HSE06 on r2SCAN geometries predicts that a Zn atom (with a share of the trapped electrons; neighbours O at 1.92, 2.06 and 2.15 Å; nearest metal Zn at 2.45 Å; 2.76 Å from the defect) at interstitial H (charge -1; as a hydroxyl; nearest metals Zn at 2.5 Å, Zn at 2.6 Å, Zn at 2.7 Å, Zn at 2.8 Å and Zn at 2.9 Å) in amorphous ternary oxide containing gallium and zinc in a mole ratio of 1 to 5 (remark: such values missed their lab check; a learned potential made the glass; metals trap two of the electrons, and in HSE06 such forms are almost never as stable as charge +1; includes a lasting rearrangement of the glass) has a ⁶⁷Zn quadrupole coupling C_Q (eQV_zz/h) of -28.3 MHz and an EFG asymmetry parameter η of 0.52.

rev-vdW-DF2//r2SCAN+rVV10 gives the etch step (*Si)2(*SiF)SiF + CF2(g) → (*Si)(*SiF)SiF-CF2-*Si (CF2 inserting into the Si-Si back bond) on Si(100)(2×1) with two F atoms per dimer (one on each Si) (lateral cell size: 1.18 nm²) (remark: r2SCAN+rVV10 missed its lab check on barriers; a barrierless path may exist; a lower path may exist) a forward barrier from the adsorbed state of 0.17 eV, an E(TS) − E(separated reactants) of -0.07 eV, a ΔE‡_rev of 1.57 eV and a ΔE‡_overall (maximum of E$_j$ − E$_i$ with state j after state i) of 0.17 eV.

r2SCAN ΔSCF on r2SCAN+rVV10 geometries predicts that a surface N atom (bonded to N and 2 Si; 0.1 Å below the adsorbate-free surface's top heavy atom; one of 2 alike) beside intact adsorbed O3 on β-Si$_3$N$_4$ (10$\bar{1}$0) surface without adsorbates (coverage 0.76 × 10¹⁴ cm⁻²) (remark: its lab check passed, but had no case like this; a bond of the surface opens; less sure, as electrons probably drifted into a level that the hole pulls down) has a N 1s BE (vs. E$_{vac}$ of the adsorbate-free surface, one-point calibration to experiment) of 404.07 eV, a ΔBE(N 1s) vs. the substrate peak of 0.55 eV and a final-state (screening) contribution to the N 1s binding energy shift from the substrate line of -0.23 eV.

DFT (r2SCAN) gives interstitial Cl in amorphous In-Ga oxide (In:Ga = 1:1) (remark: a learned potential made the glass; not checked against measurements; a lower hop is often missed; one hop doesn't show how mobile it is) a spread (standard deviation) across sites of the lowest one-hop diffusion barrier of Cl, charge -1 of 0.69 eV.

r2SCAN on r2SCAN+rVV10 geometries predicts that reacted CO2 (turned into CH2NO2 (with NH2 from the slab, on Al)) on AlN(0001) slab with a mixed top termination of 75% Al–NH$_2$ and 25% Al–NH$_3$ (coverage 1.00 × 10¹⁴ cm⁻²) (remark: the slab has an unscreened polarization field; other products may be lower) has a ΔE$_{vac}$ (adsorbate-covered minus adsorbate-free surface) of 0.37 eV.

DFT-LDA gives orthorhombic Pca2₁ Hf$_{0.5}$Zr$_{0.5}$O$_2$ ((101) layer under equibiaxial strain of -2%, one Hf$_{16}$Zr$_{16}$O$_{64}$ special quasi-random cell, domain-wall-free switching through Pbcm with oxygen displaced across the cation layers) (remark: the same calculation in r2SCAN+rVV10 missed its lab check; real films switch at far lower fields) an intrinsic coercive field from the maximum slope of the switching path, forward of 14.5 MV/cm and an intrinsic coercive field from the maximum slope of the switching path, backward of 14.7 MV/cm.

HSE06 ΔSCF on r2SCAN geometries predicts that an O atom (neighbours Ga at 1.89 Å (which has 4 O), Ga at 1.93 Å (4 O), Zn at 2.04 Å (4 O), Zn at 2.12 Å (4 O); 2.56 Å from the defect) at an O vacancy holding one H (charge +1; as H on metal; the missing O was bonded to 2 Ga and 1 Zn; nearest metals Ga at 1.7 Å, Zn at 2.2 Å, Ga at 2.9 Å, Ga at 3.0 Å and Zn at 3.3 Å) in amorphous indium gallium zinc oxide with an atomic ratio of In:Ga:Zn = 1:2:1 (remark: not checked against measurements; a learned potential made the glass; includes a lasting rearrangement of the glass; without the cell's charged background, about 0.2 eV higher per unit of positive charge) has an O 1s binding energy relative to the average for oxygen in the defect-free film of 1.16 eV.

DLPNO-CCSD(T)/CBS//B3LYP-D4 plus ωB97M-V/SMD solvation predicts that the oxidative reaction of H$_2$O$_2$ with the Si–H bond of the silicon model cluster SiH(SiH$_3$)$_2$–H in aqueous medium (1 M etchant plus 4 more explicit water molecules, one-step oxidation channel, not the lowest channel identified) (remark: this method missed its lab check) has an activation free energy at 25 °C (largest rise from the reactants or any earlier minimum) of 152.3 kJ/mol.